First-principles data

When ScAlO<sub>3</sub> (scandium orthoaluminate) [R32, No. 155] (+1.5% (10-10) biaxial strain) is calculated with rigid-ion Morse (force field), the energy relative to the unstrained cell is 5.333 meV/atom and the mean in-plane stress, positive in tension is 5.530 GPa.

When sinoite (disilicon dinitride oxide) (-0.5% [001] uniaxial strain) is calculated with HSE06@PBE, the calculated band gap is 6.43 eV.

We ran PBEsol on Li<sub>2</sub>MnO<sub>8</sub>V<sub>3</sub> [R3m, No. 160] and found that its volume is 9.9 Å³ per atom.

We ran SevenNet-l3i5 (machine-learned potential) on AuO<sub>4</sub>Pr<sub>2</sub> [I4/mmm, No. 139] (remark: without LO-TO splitting) and found that its top optical phonon is 499 cm⁻¹.